Relaxed structures from a DFT study of the reaction Fe(CO)5 → Fe(CO)4* + CO (neutral ligand's displacement) on hydroxylated α-Al2O3(0001), with 15.3 bridging OH per nm²

They can include metastable forms and reference structures, such as a clean host or a free molecule. Learned potentials proposed many of the starting structures, and made any amorphous part.

A slab (Al49C5FeH21O89), relaxed in r2SCAN+rVV10 with the first 35 atoms held:
165
Lattice="12.5758 0 0 -6.2879 10.891 0 0 0 25" pbc="T T F"
Al 0.001 0 6
Al 8.085 1.556 6
Al 3.594 3.112 6
Al -0.897 4.668 6
Al 7.187 6.224 6
Al 2.696 7.78 6
Al -1.796 9.335 6
O 11.002 0.59 6.137
O 1.299 1.069 6.137
O 3.871 1.453 6.137
O 6.511 2.146 6.137
O 9.383 2.625 6.137
O -0.621 3.009 6.137
O 2.019 3.702 6.137
O 4.892 4.181 6.137
O 7.464 4.565 6.137
O -2.472 5.258 6.137
O 0.401 5.737 6.137
O 2.972 6.121 6.137
O 5.612 6.814 6.137
O -4.091 7.293 6.137
O -1.519 7.677 6.137
O 1.121 8.369 6.137
O 3.994 8.848 6.137
O 6.565 9.233 6.137
O -3.37 9.925 6.137
O -0.498 10.404 6.137
O 2.074 10.789 6.137
Al 5.391 1.038 7.002
Al 0.899 2.594 7.002
Al 8.984 4.149 7.002
Al 4.492 5.705 7.002
Al 0.001 7.261 7.002
Al -4.491 8.817 7.002
Al 3.594 10.373 7.002
Al 2.695 0.519 7.281
Al 10.78 2.075 7.281
Al 6.289 3.631 7.281
Al 1.797 5.187 7.281
Al -2.694 6.743 7.281
Al 5.391 8.299 7.28
Al 0.899 9.855 7.281
O 4.275 0.066 8.28
O 6.789 0.559 8.278
O 9.597 0.933 8.279
O -0.216 1.621 8.28
O 2.297 2.115 8.278
O 5.106 2.489 8.279
O 7.868 3.177 8.281
O 10.381 3.671 8.278
O 0.615 4.045 8.279
O 3.377 4.733 8.28
O 5.89 5.226 8.278
O 8.7 5.601 8.278
O -1.114 6.289 8.28
O 1.399 6.783 8.278
O 4.208 7.156 8.278
O 6.97 7.845 8.28
O -3.092 8.339 8.278
O -0.283 8.712 8.279
O 2.478 9.401 8.28
O 4.992 9.894 8.278
O -4.775 10.268 8.279
Al 2.697 7.778 9.148
Al 8.085 1.555 9.152
Al 3.594 3.11 9.151
Al -0.897 4.666 9.15
Al 7.188 6.222 9.15
Al -1.795 9.334 9.151
Al -6.287 10.89 9.151
Al 5.387 1.038 9.612
Al 0.896 2.594 9.612
Al 8.98 4.15 9.612
Al 4.49 5.705 9.61
Al -0.003 7.262 9.611
Al -4.493 8.817 9.611
Al 3.59 10.374 9.611
O 8.36 0.12 10.465
O 11.185 0.478 10.467
O 1.112 0.965 10.467
O 3.868 1.676 10.465
O 6.694 2.033 10.469
O 9.196 2.52 10.467
O -0.625 3.232 10.461
O 2.203 3.589 10.469
O 4.704 4.076 10.467
O 7.462 4.788 10.462
O -2.288 5.146 10.468
O 0.214 5.633 10.466
O 2.971 6.343 10.463
O 5.797 6.702 10.465
O 8.299 7.188 10.466
O -1.522 7.899 10.462
O 1.305 8.257 10.467
O 3.807 8.744 10.463
O 6.564 9.456 10.463
O -3.187 9.813 10.468
O -0.685 10.299 10.465
Al 2.696 0.517 11.387
Al 10.78 2.073 11.387
Al 6.289 3.629 11.388
Al 1.796 5.185 11.386
Al -2.693 6.741 11.387
Al 5.393 8.297 11.383
Al 0.898 9.852 11.389
Al 12.553 0.02 11.722
Al 8.062 1.576 11.725
Al 3.571 3.13 11.723
Al -0.921 4.687 11.721
Al 7.166 6.243 11.721
Al 2.672 7.799 11.715
Al -1.818 9.355 11.722
O 6.936 0.441 12.609
O 9.604 1.099 12.569
O -0.424 1.54 12.628
O 2.448 1.999 12.614
H 0.329 2.155 12.65
O 5.111 2.659 12.573
O 7.66 3.097 12.629
O -2.043 3.555 12.611
O 0.622 4.209 12.559
O 3.172 4.654 12.633
O 6.037 5.113 12.6
H 3.93 5.264 12.636
O 8.707 5.766 12.567
O -1.319 6.209 12.63
O 1.557 6.666 12.617
H -0.568 6.826 12.647
O 4.215 7.32 12.562
O 6.762 7.762 12.63
O -2.942 8.222 12.61
O -0.277 8.878 12.562
O 2.279 9.318 12.631
O 5.14 9.776 12.608
H 3.029 9.938 12.642
O -4.77 10.434 12.568
O -2.22 10.876 12.628
H 4.823 0.599 12.651
H 8.412 3.714 12.651
H 7.513 8.379 12.655
H 7.313 0.158 13.445
H 2.853 1.705 13.434
H -1.645 3.271 13.438
H 6.407 4.832 13.439
H 2.002 6.374 13.419
H -2.545 7.938 13.437
H 5.53 9.504 13.443
H 9.772 1.361 13.473
H 5.274 2.93 13.476
H 0.772 4.447 13.472
H 8.874 6.022 13.473
H 4.368 7.619 13.457
H -0.111 9.122 13.472
H -4.605 10.692 13.474
O 4.84 4.783 15.368
O 0.821 8.714 15.421
O 0.831 4.682 15.748
C 4.058 5.56 15.668
C 1.621 7.947 15.7
O 4.861 8.836 15.792
C 1.614 5.489 15.953
C 4.077 8.027 15.981
Fe 2.845 6.753 16.235
C 2.851 6.732 18.021
O 2.852 6.718 19.163

A slab (Al49C5FeH21O89), relaxed in r2SCAN+rVV10 with the first 35 atoms held:
165
Lattice="12.5758 0 0 -6.2879 10.891 0 0 0 25" pbc="T T F"
Al 0.001 0 6
Al 8.085 1.556 6
Al 3.594 3.112 6
Al -0.897 4.668 6
Al 7.187 6.224 6
Al 2.696 7.78 6
Al -1.796 9.335 6
O 11.002 0.59 6.137
O 1.299 1.069 6.137
O 3.871 1.453 6.137
O 6.511 2.146 6.137
O 9.383 2.625 6.137
O -0.621 3.009 6.137
O 2.019 3.702 6.137
O 4.892 4.181 6.137
O 7.464 4.565 6.137
O -2.472 5.258 6.137
O 0.401 5.737 6.137
O 2.972 6.121 6.137
O 5.612 6.814 6.137
O -4.091 7.293 6.137
O -1.519 7.677 6.137
O 1.121 8.369 6.137
O 3.994 8.848 6.137
O 6.565 9.233 6.137
O -3.37 9.925 6.137
O -0.498 10.404 6.137
O 2.074 10.789 6.137
Al 5.391 1.038 7.002
Al 0.899 2.594 7.002
Al 8.984 4.149 7.002
Al 4.492 5.705 7.002
Al 0.001 7.261 7.002
Al -4.491 8.817 7.002
Al 3.594 10.373 7.002
Al 2.695 0.519 7.281
Al 10.781 2.075 7.281
Al 6.287 3.632 7.281
Al 1.798 5.186 7.281
Al -2.694 6.742 7.28
Al 5.39 8.298 7.281
Al 0.899 9.854 7.28
O 4.275 0.064 8.279
O 6.788 0.559 8.281
O 9.595 0.932 8.28
O -0.215 1.62 8.281
O 2.3 2.114 8.279
O 5.106 2.488 8.28
O 7.868 3.178 8.279
O 10.383 3.67 8.276
O 0.617 4.043 8.278
O 3.377 4.734 8.28
O 5.89 5.228 8.277
O 8.701 5.601 8.278
O -1.113 6.287 8.279
O 1.399 6.784 8.277
O 4.208 7.159 8.277
O 6.971 7.845 8.28
O -3.092 8.337 8.276
O -0.284 8.712 8.28
O 2.477 9.403 8.283
O 4.991 9.895 8.279
O -4.775 10.267 8.279
Al 8.084 1.559 9.147
Al -0.894 4.663 9.148
Al -1.798 9.333 9.145
Al 3.595 3.113 9.158
Al 7.187 6.222 9.154
Al 2.697 7.778 9.152
Al -6.287 10.888 9.152
Al 5.388 1.041 9.609
Al 0.903 2.59 9.612
Al 8.981 4.152 9.609
Al 4.491 5.709 9.613
Al -0.001 7.258 9.608
Al -4.498 8.814 9.611
Al 3.588 10.376 9.613
O 8.351 0.126 10.474
O 11.184 0.479 10.47
O 1.115 0.961 10.468
O 3.875 1.663 10.47
O 6.691 2.041 10.474
O 9.203 2.518 10.456
O -0.616 3.229 10.463
O 2.211 3.579 10.469
O 4.703 4.077 10.463
O 7.465 4.797 10.458
O -2.282 5.14 10.465
O 0.219 5.629 10.462
O 2.971 6.349 10.459
O 5.798 6.71 10.463
O 8.302 7.188 10.468
O -1.525 7.889 10.46
O 1.302 8.259 10.467
O 3.8 8.75 10.469
O 6.562 9.457 10.463
O -3.189 9.805 10.466
O -0.692 10.299 10.469
Al 2.7 0.511 11.388
Al 10.786 2.072 11.388
Al 6.29 3.662 11.396
Al 1.811 5.178 11.373
Al -2.694 6.721 11.388
Al 5.387 8.301 11.39
Al 0.888 9.855 11.375
Al 12.557 0.02 11.725
Al 8.074 1.598 11.709
Al 3.6 3.114 11.739
Al -0.907 4.677 11.717
Al 7.169 6.256 11.732
Al 2.667 7.811 11.726
Al -1.835 9.315 11.712
O -0.276 8.89 12.547
O 6.882 0.505 12.619
O 9.594 1.1 12.573
O -0.42 1.541 12.631
O 2.473 1.981 12.61
O 5.139 2.784 12.637
O 7.679 3.115 12.607
O -2.043 3.552 12.595
H 8.424 3.738 12.639
O 0.634 4.211 12.571
O 3.178 4.655 12.616
O 6.021 5.147 12.58
H 3.95 5.247 12.633
O 8.709 5.755 12.564
O -1.31 6.195 12.633
O 1.551 6.666 12.61
H -0.556 6.808 12.635
O 4.207 7.341 12.563
O 6.763 7.777 12.629
O -2.945 8.192 12.612
O 2.246 9.345 12.627
O 5.136 9.787 12.606
O -4.766 10.43 12.569
O -2.234 10.82 12.646
H 4.889 0.41 12.661
H 0.326 2.164 12.654
H 7.508 8.401 12.652
H 3.004 9.955 12.653
H 5.565 1.963 12.895
H -1.688 3.287 13.446
H 6.26 4.782 13.434
H 1.97 6.33 13.407
H -2.553 7.921 13.445
H 5.51 9.499 13.442
H 7.26 0.205 13.451
H 9.757 1.375 13.475
H 2.858 1.729 13.453
H 0.797 4.539 13.458
H 8.867 6 13.475
H 4.399 7.534 13.479
H -0.093 9.028 13.475
H -4.598 10.696 13.473
O -0.182 7.63 15.366
O 2.813 2.809 15.477
O -1.128 3.687 15.645
O 3.772 6.732 15.633
C 2.228 3.76 15.714
C 0.4 6.689 15.655
C 2.812 6.148 15.844
C -0.181 4.293 15.853
Fe 1.308 5.233 16.167
C 1.3 5.26 17.955
O 1.29 5.279 19.097

A slab (Al49C5FeH21O89), relaxed in r2SCAN+rVV10 with the first 35 atoms held:
165
Lattice="12.5758 0 0 -6.2879 10.891 0 0 0 25" pbc="T T F"
Al 0.001 0 6
Al 8.085 1.556 6
Al 3.594 3.112 6
Al -0.897 4.668 6
Al 7.187 6.224 6
Al 2.696 7.78 6
Al -1.796 9.335 6
O 11.002 0.59 6.137
O 1.299 1.069 6.137
O 3.871 1.453 6.137
O 6.511 2.146 6.137
O 9.383 2.625 6.137
O -0.621 3.009 6.137
O 2.019 3.702 6.137
O 4.892 4.181 6.137
O 7.464 4.565 6.137
O -2.472 5.258 6.137
O 0.401 5.737 6.137
O 2.972 6.121 6.137
O 5.612 6.814 6.137
O -4.091 7.293 6.137
O -1.519 7.677 6.137
O 1.121 8.369 6.137
O 3.994 8.848 6.137
O 6.565 9.233 6.137
O -3.37 9.925 6.137
O -0.498 10.404 6.137
O 2.074 10.788 6.137
Al 5.39 1.038 7.002
Al 0.899 2.594 7.002
Al 8.984 4.149 7.002
Al 4.492 5.705 7.002
Al 0.001 7.261 7.002
Al -4.49 8.817 7.002
Al 3.594 10.373 7.002
Al 2.695 0.519 7.281
Al 10.78 2.075 7.281
Al 6.289 3.631 7.281
Al 1.797 5.187 7.28
Al -2.694 6.743 7.281
Al 5.39 8.299 7.281
Al 0.899 9.854 7.281
O 4.275 0.066 8.28
O 6.789 0.559 8.278
O 9.598 0.933 8.279
O -0.216 1.621 8.281
O 2.297 2.115 8.278
O 5.107 2.489 8.278
O 7.868 3.177 8.281
O 10.382 3.671 8.279
O 0.615 4.045 8.279
O 3.377 4.733 8.28
O 5.891 5.227 8.279
O 8.699 5.6 8.279
O -1.115 6.289 8.279
O 1.399 6.783 8.278
O 4.208 7.156 8.279
O 6.97 7.845 8.281
O -3.093 8.338 8.278
O -0.284 8.712 8.279
O 2.479 9.401 8.281
O 4.992 9.894 8.279
O -4.775 10.268 8.279
Al 3.595 3.11 9.15
Al -0.897 4.667 9.149
Al 8.086 1.554 9.152
Al 7.188 6.222 9.152
Al 2.696 7.778 9.15
Al -1.796 9.334 9.151
Al -6.287 10.889 9.152
Al 5.387 1.038 9.612
Al 0.895 2.593 9.611
Al 8.98 4.149 9.612
Al 4.49 5.706 9.61
Al -0.003 7.264 9.61
Al -4.494 8.817 9.612
Al 3.591 10.374 9.613
O 8.36 0.12 10.465
O 11.186 0.478 10.47
O 1.112 0.964 10.466
O 3.868 1.677 10.461
O 6.694 2.034 10.469
O 9.196 2.519 10.467
O -0.621 3.233 10.465
O 2.202 3.59 10.467
O 4.704 4.077 10.467
O 7.462 4.788 10.465
O -2.289 5.146 10.468
O 0.212 5.633 10.461
O 2.971 6.344 10.46
O 5.796 6.701 10.468
O 8.298 7.188 10.467
O -1.523 7.898 10.463
O 1.306 8.257 10.468
O 3.807 8.744 10.467
O 6.563 9.456 10.464
O -3.187 9.812 10.467
O -0.685 10.299 10.464
Al 2.696 0.518 11.386
Al 10.78 2.073 11.39
Al 6.289 3.629 11.389
Al 1.796 5.186 11.373
Al -2.694 6.74 11.388
Al 5.391 8.297 11.388
Al 0.899 9.853 11.388
Al 12.554 0.021 11.725
Al 8.063 1.576 11.724
Al 3.57 3.132 11.721
Al -0.92 4.684 11.719
Al 7.164 6.244 11.723
Al 2.675 7.801 11.722
Al -1.819 9.355 11.721
O 6.936 0.443 12.609
H 4.821 0.599 12.65
O 9.604 1.1 12.571
O -0.422 1.542 12.631
O 2.445 1.998 12.606
O 5.11 2.656 12.567
O 7.661 3.097 12.63
O -2.048 3.556 12.604
O 0.623 4.22 12.574
O 3.173 4.66 12.625
O 6.039 5.111 12.612
H 3.929 5.273 12.631
O 8.705 5.768 12.572
O -1.317 6.205 12.632
O 1.548 6.666 12.605
H -0.571 6.828 12.638
O 4.215 7.322 12.566
O 6.763 7.765 12.629
O -2.938 8.22 12.614
O -0.276 8.878 12.559
O 2.271 9.318 12.633
O 5.14 9.778 12.61
O -4.768 10.433 12.567
O -2.22 10.876 12.626
H 0.33 2.157 12.656
H 8.416 3.711 12.651
H 7.515 8.382 12.65
H 3.024 9.933 12.656
H 7.322 0.157 13.44
H 2.843 1.718 13.433
H -1.672 3.277 13.443
H 6.439 4.82 13.435
H 1.954 6.34 13.413
H -2.534 7.944 13.44
H 5.529 9.492 13.44
H 9.773 1.359 13.476
H 5.27 2.899 13.478
H 0.779 4.565 13.456
H 8.864 6.045 13.473
H 4.382 7.573 13.473
H -0.119 9.11 13.473
H -4.595 10.689 13.473
O -0.362 7.582 15.345
O 3.077 3.096 15.386
C 2.388 3.97 15.644
C 0.296 6.692 15.627
O -0.969 3.568 15.672
O 3.638 7.078 15.715
C -0.074 4.251 15.865
C 2.739 6.396 15.896
Fe 1.329 5.325 16.157
C 1.313 5.318 17.944
O 1.299 5.313 19.086

A slab (Al49C4FeH21O88), relaxed in r2SCAN+rVV10 with the first 35 atoms held:
163
Lattice="12.5758 0 0 -6.2879 10.891 0 0 0 25" pbc="T T F"
Al 0.001 0 6
Al 8.085 1.556 6
Al 3.594 3.112 6
Al -0.897 4.668 6
Al 7.187 6.224 6
Al 2.696 7.78 6
Al -1.796 9.335 6
O 11.002 0.59 6.137
O 1.299 1.069 6.137
O 3.871 1.453 6.137
O 6.511 2.146 6.137
O 9.383 2.625 6.137
O -0.621 3.009 6.137
O 2.019 3.702 6.137
O 4.892 4.181 6.137
O 7.464 4.565 6.137
O -2.472 5.258 6.137
O 0.401 5.737 6.137
O 2.972 6.121 6.137
O 5.612 6.814 6.137
O -4.091 7.293 6.137
O -1.519 7.677 6.137
O 1.121 8.369 6.137
O 3.994 8.848 6.137
O 6.565 9.233 6.137
O -3.37 9.925 6.137
O -0.498 10.404 6.137
O 2.074 10.789 6.137
Al 5.391 1.038 7.002
Al 0.899 2.594 7.002
Al 8.984 4.149 7.002
Al 4.492 5.705 7.002
Al 0.001 7.261 7.002
Al -4.491 8.817 7.002
Al 3.594 10.373 7.002
Al 2.695 0.518 7.281
Al 10.78 2.074 7.281
Al 6.29 3.63 7.28
Al 1.797 5.187 7.281
Al -2.695 6.743 7.28
Al 5.39 8.299 7.281
Al 0.899 9.855 7.28
O 4.276 0.066 8.279
O 6.789 0.559 8.277
O 9.598 0.932 8.278
O -0.215 1.623 8.28
O 2.297 2.12 8.284
O 5.108 2.491 8.28
O 7.869 3.176 8.279
O 10.383 3.67 8.276
O 0.619 4.045 8.283
O 3.376 4.731 8.286
O 5.888 5.224 8.28
O 8.698 5.599 8.276
O -1.115 6.289 8.276
O 1.401 6.782 8.278
O 4.205 7.153 8.281
O 6.969 7.843 8.279
O -3.093 8.338 8.276
O -0.284 8.712 8.278
O 2.479 9.401 8.278
O 4.992 9.894 8.276
O -4.775 10.269 8.277
Al -0.899 4.668 9.146
Al 0.001 0 9.151
Al 8.087 1.553 9.152
Al 3.599 3.11 9.15
Al 7.188 6.221 9.151
Al 2.694 7.781 9.15
Al -1.797 9.333 9.151
Al 5.392 1.034 9.611
Al 0.896 2.596 9.616
Al 8.979 4.147 9.611
Al 4.49 5.706 9.61
Al -0.006 7.267 9.608
Al -4.495 8.815 9.61
Al 3.591 10.373 9.612
O 8.36 0.118 10.462
O 11.187 0.477 10.465
O 1.115 0.966 10.464
O 3.867 1.676 10.455
O 6.697 2.033 10.462
O 9.199 2.517 10.465
O -0.62 3.235 10.466
O 2.204 3.599 10.502
O 4.696 4.081 10.484
O 7.46 4.786 10.46
O -2.292 5.145 10.462
O 0.207 5.636 10.454
O 2.974 6.328 10.48
O 5.794 6.698 10.467
O 8.298 7.184 10.461
O -1.524 7.899 10.46
O 1.309 8.254 10.461
O 3.808 8.739 10.46
O 6.564 9.457 10.459
O -3.187 9.811 10.463
O -0.684 10.296 10.464
Al 2.695 0.508 11.38
Al 10.781 2.07 11.393
Al 6.299 3.625 11.39
Al 1.769 5.198 11.381
Al -2.697 6.741 11.39
Al 5.396 8.297 11.385
Al 0.901 9.85 11.392
Al 12.554 0.019 11.723
Al 8.065 1.571 11.725
Al 3.586 3.108 11.72
Al -0.933 4.685 11.712
Al 7.165 6.243 11.723
Al 2.678 7.801 11.721
Al -1.816 9.351 11.724
O 6.932 0.442 12.6
H 4.833 0.589 12.641
O 9.605 1.094 12.565
O -0.428 1.537 12.622
O 2.466 1.991 12.616
O 5.128 2.643 12.553
O 7.666 3.096 12.623
O -2.046 3.554 12.607
O 0.615 4.245 12.583
O 6.039 5.106 12.606
H 3.974 5.265 12.616
O 8.704 5.766 12.565
O -1.323 6.207 12.618
O 1.553 6.663 12.591
H -0.58 6.834 12.639
O 4.216 7.325 12.57
O 6.764 7.766 12.615
O -2.949 8.223 12.601
H 7.517 8.379 12.649
O -0.275 8.872 12.563
O 2.272 9.317 12.624
O 5.141 9.775 12.605
O -4.768 10.44 12.566
O -2.216 10.876 12.618
H 0.322 2.15 12.682
H 8.423 3.706 12.652
O 3.224 4.643 12.721
H 3.018 9.939 12.656
H 2.898 1.653 13.406
H -1.672 3.284 13.449
H 0.682 4.657 13.447
H 6.43 4.819 13.436
H 5.523 9.506 13.444
H 7.279 0.182 13.456
H 9.781 1.321 13.478
H 5.283 2.858 13.473
H 8.869 6.003 13.477
H 1.876 6.428 13.47
H 4.372 7.651 13.456
H -2.591 7.956 13.451
H -0.099 9.089 13.478
H -4.614 10.69 13.477
Fe 3.137 4.564 14.859
C 1.844 3.335 15.035
C 4.434 5.769 15.102
O 1.038 2.567 15.305
O 5.244 6.526 15.397
C 4.191 3.404 15.646
C 2.076 5.673 15.707
O 4.838 2.685 16.276
O 1.43 6.348 16.386

A slab (Al49C4FeH21O88), relaxed in r2SCAN+rVV10 with the first 35 atoms held:
163
Lattice="12.5758 0 0 -6.2879 10.891 0 0 0 25" pbc="T T F"
Al 0.001 0 6
Al 8.085 1.556 6
Al 3.594 3.112 6
Al -0.897 4.668 6
Al 7.187 6.224 6
Al 2.696 7.78 6
Al -1.796 9.335 6
O 11.002 0.59 6.137
O 1.299 1.069 6.137
O 3.871 1.453 6.137
O 6.511 2.146 6.137
O 9.383 2.625 6.137
O -0.621 3.009 6.137
O 2.019 3.702 6.137
O 4.892 4.181 6.137
O 7.464 4.565 6.137
O -2.472 5.258 6.137
O 0.401 5.737 6.137
O 2.972 6.121 6.137
O 5.612 6.814 6.137
O -4.091 7.293 6.137
O -1.519 7.677 6.137
O 1.121 8.369 6.137
O 3.994 8.848 6.137
O 6.565 9.233 6.137
O -3.37 9.925 6.137
O -0.498 10.404 6.137
O 2.074 10.789 6.137
Al 5.391 1.038 7.002
Al 0.899 2.594 7.002
Al 8.984 4.149 7.002
Al 4.492 5.705 7.002
Al 0.001 7.261 7.002
Al -4.491 8.817 7.002
Al 3.594 10.373 7.002
Al 2.695 0.518 7.281
Al 10.78 2.074 7.281
Al 6.29 3.631 7.28
Al 1.797 5.187 7.281
Al -2.695 6.743 7.28
Al 5.39 8.299 7.281
Al 0.899 9.855 7.28
O 4.276 0.066 8.279
O 6.789 0.559 8.276
O 9.598 0.932 8.278
O -0.215 1.623 8.28
O 2.297 2.12 8.284
O 5.108 2.491 8.279
O 7.87 3.176 8.279
O 10.383 3.67 8.276
O 0.619 4.045 8.283
O 3.376 4.731 8.285
O 5.888 5.224 8.28
O 8.698 5.599 8.277
O -1.115 6.289 8.277
O 1.401 6.781 8.278
O 4.205 7.153 8.281
O 6.969 7.843 8.279
O -3.093 8.338 8.276
O -0.284 8.712 8.278
O 2.479 9.401 8.278
O 4.992 9.894 8.276
O -4.775 10.269 8.277
Al 3.599 3.109 9.15
Al -0.899 4.668 9.147
Al 0.001 -0.001 9.151
Al 8.087 1.553 9.152
Al 7.188 6.221 9.152
Al 2.694 7.781 9.15
Al -1.797 9.333 9.151
Al 5.393 1.034 9.61
Al 0.896 2.596 9.616
Al 8.979 4.147 9.611
Al 4.49 5.706 9.61
Al -0.005 7.267 9.608
Al -4.495 8.815 9.61
Al 3.591 10.374 9.612
O 8.36 0.118 10.462
O 11.187 0.477 10.465
O 1.114 0.966 10.464
O 3.867 1.676 10.454
O 6.698 2.033 10.461
O 9.199 2.518 10.465
O -0.621 3.235 10.466
O 2.205 3.599 10.502
O 4.696 4.08 10.484
O 7.46 4.786 10.461
O -2.292 5.145 10.463
O 0.207 5.635 10.455
O 2.974 6.327 10.48
O 5.795 6.698 10.466
O 8.298 7.184 10.462
O -1.524 7.899 10.461
O 1.309 8.254 10.461
O 3.808 8.739 10.459
O 6.564 9.457 10.459
O -3.187 9.811 10.463
O -0.683 10.295 10.464
Al 2.695 0.508 11.379
Al 10.781 2.07 11.393
Al 6.299 3.624 11.39
Al 1.769 5.198 11.381
Al -2.697 6.741 11.391
Al 5.395 8.297 11.385
Al 0.901 9.85 11.392
Al 12.554 0.019 11.723
Al 8.066 1.572 11.725
Al 3.587 3.107 11.719
Al -0.932 4.685 11.713
Al 7.164 6.243 11.723
Al 2.678 7.801 11.721
Al -1.816 9.35 11.723
O 6.932 0.442 12.6
H 4.834 0.589 12.64
O 9.605 1.095 12.565
O -0.428 1.537 12.622
O 2.468 1.99 12.615
O 5.128 2.642 12.552
O 7.666 3.096 12.622
O -2.046 3.554 12.607
O 0.616 4.243 12.583
O 6.036 5.107 12.606
H 3.976 5.262 12.618
O 8.703 5.766 12.566
O -1.323 6.207 12.619
O 1.554 6.663 12.591
H -0.58 6.834 12.64
O 4.216 7.326 12.568
O 6.763 7.766 12.616
O -2.948 8.223 12.601
H 7.516 8.379 12.65
O -0.275 8.872 12.563
O 2.272 9.317 12.623
O 5.141 9.776 12.605
O -4.768 10.44 12.566
O -2.216 10.875 12.618
H 0.321 2.15 12.683
H 8.422 3.707 12.652
O 3.225 4.641 12.721
H 3.019 9.939 12.655
H 2.902 1.648 13.402
H -1.673 3.284 13.45
H 6.422 4.823 13.439
H 5.521 9.507 13.446
H 7.279 0.182 13.456
H 9.782 1.322 13.478
H 5.285 2.856 13.472
H 0.687 4.647 13.451
H 8.865 6.005 13.479
H 1.875 6.429 13.47
H 4.375 7.649 13.455
H -2.59 7.957 13.451
H -0.1 9.093 13.478
H -4.614 10.692 13.477
Fe 3.132 4.566 14.858
C 1.862 3.314 15.035
C 4.407 5.795 15.104
O 1.07 2.531 15.304
O 5.202 6.567 15.399
C 4.211 3.427 15.642
C 2.048 5.654 15.706
O 4.873 2.721 16.272
O 1.387 6.312 16.386

A slab (Al49C4FeH21O88), relaxed in r2SCAN+rVV10 with the first 35 atoms held:
163
Lattice="12.5758 0 0 -6.2879 10.891 0 0 0 25" pbc="T T F"
Al 0.001 0 6
Al 8.085 1.556 6
Al 3.594 3.112 6
Al -0.897 4.668 6
Al 7.187 6.224 6
Al 2.696 7.78 6
Al -1.796 9.335 6
O 11.002 0.59 6.137
O 1.299 1.069 6.137
O 3.871 1.453 6.137
O 6.511 2.146 6.137
O 9.383 2.625 6.137
O -0.621 3.009 6.137
O 2.019 3.702 6.137
O 4.892 4.181 6.137
O 7.464 4.565 6.137
O -2.472 5.258 6.137
O 0.401 5.737 6.137
O 2.972 6.121 6.137
O 5.612 6.814 6.137
O -4.091 7.293 6.137
O -1.519 7.677 6.137
O 1.121 8.369 6.137
O 3.994 8.848 6.137
O 6.565 9.233 6.137
O -3.37 9.925 6.137
O -0.498 10.404 6.137
O 2.074 10.789 6.137
Al 5.391 1.038 7.002
Al 0.899 2.594 7.002
Al 8.984 4.149 7.002
Al 4.492 5.705 7.002
Al 0.001 7.261 7.002
Al -4.491 8.817 7.002
Al 3.594 10.373 7.002
Al 2.695 0.519 7.282
Al 10.78 2.074 7.281
Al 6.29 3.631 7.281
Al 1.798 5.187 7.281
Al -2.695 6.743 7.279
Al 5.39 8.299 7.281
Al 0.899 9.855 7.279
O 4.275 0.067 8.279
O 6.789 0.558 8.274
O 9.599 0.931 8.276
O -0.214 1.623 8.28
O 2.297 2.122 8.288
O 5.107 2.493 8.283
O 7.871 3.176 8.277
O 10.383 3.67 8.275
O 0.62 4.045 8.285
O 3.376 4.729 8.29
O 5.887 5.223 8.282
O 8.698 5.6 8.275
O -1.116 6.29 8.274
O 1.402 6.781 8.277
O 4.204 7.152 8.282
O 6.969 7.844 8.279
O -3.093 8.339 8.276
O -0.285 8.712 8.277
O 2.479 9.4 8.276
O 4.993 9.893 8.276
O -4.775 10.27 8.277
Al 8.087 1.552 9.148
Al -0.9 4.668 9.144
Al 2.694 7.781 9.149
Al -1.798 9.335 9.15
Al 0.001 0 9.151
Al 3.599 3.109 9.16
Al 7.188 6.221 9.151
Al 5.391 1.037 9.611
Al 0.898 2.597 9.619
Al 8.98 4.145 9.609
Al 4.49 5.705 9.615
Al -0.007 7.268 9.604
Al -4.495 8.816 9.611
Al 3.593 10.371 9.611
O 0.2 5.634 10.444
O 8.362 0.116 10.459
O 11.188 0.476 10.462
O 1.115 0.967 10.466
O 3.864 1.678 10.456
O 6.706 2.032 10.452
O 9.203 2.516 10.461
O -0.621 3.234 10.463
O 2.21 3.604 10.516
O 4.692 4.084 10.501
O 7.462 4.787 10.456
O -2.294 5.144 10.461
O 2.972 6.322 10.484
O 5.797 6.699 10.464
O 8.298 7.185 10.462
O -1.524 7.9 10.459
O 1.309 8.254 10.456
O 3.808 8.735 10.458
O 6.565 9.456 10.461
O -3.187 9.812 10.463
O -0.683 10.298 10.464
Al 2.696 0.512 11.383
Al 10.783 2.068 11.39
Al 6.306 3.627 11.384
Al 1.755 5.201 11.368
Al -2.699 6.74 11.387
Al 5.396 8.294 11.387
Al 0.902 9.848 11.385
Al 12.554 0.016 11.722
Al 8.071 1.569 11.717
Al 3.593 3.114 11.747
Al -0.937 4.684 11.711
Al 7.164 6.242 11.725
Al 2.682 7.797 11.722
Al -1.818 9.348 11.721
O 5.149 2.626 12.523
O 6.939 0.442 12.606
H 4.836 0.582 12.62
O 9.607 1.093 12.563
O -0.428 1.535 12.618
O 2.468 1.993 12.62
O 7.668 3.09 12.615
O -2.044 3.552 12.61
O 0.617 4.244 12.565
O 6.043 5.105 12.601
O 8.706 5.763 12.561
O -1.324 6.209 12.615
O 1.531 6.661 12.557
H -0.579 6.834 12.626
O 4.222 7.318 12.562
O 6.764 7.764 12.621
O -2.949 8.222 12.601
O -0.276 8.874 12.562
O 2.27 9.313 12.618
O 5.135 9.775 12.598
O -4.768 10.441 12.569
O -2.215 10.873 12.618
H 0.322 2.148 12.677
H 8.422 3.701 12.659
H 3.988 5.253 12.708
H 7.517 8.379 12.653
H 3.022 9.928 12.657
O 3.234 4.632 12.81
H 7.325 0.162 13.44
H 2.865 1.678 13.436
H 5.459 2.617 13.426
H -1.661 3.277 13.447
H 6.414 4.819 13.439
H -2.585 7.949 13.446
H 9.779 1.329 13.474
H 0.705 4.602 13.453
H 8.875 5.986 13.476
H 1.754 6.424 13.463
H 4.382 7.609 13.459
H -0.103 9.115 13.472
H 5.491 9.514 13.451
H -4.621 10.698 13.479
Fe 3.095 4.587 14.944
C 1.76 3.378 14.986
C 4.754 3.992 15.14
C 3.046 6.366 15.116
O 0.948 2.599 15.23
O 5.82 3.642 15.412
O 3.098 7.476 15.426
C 2.943 4.56 16.672
O 2.846 4.542 17.814
